First-principles data

AlSc [Pm-3m], molybdenum diffusing by the vacancy mechanism, starting from Mo_Sc + V_Sc, lowest-energy pair with Mo moved to the Al site / optB86b-vdW on r²SCAN geometries / μ(Mo) at the transition state 0 μB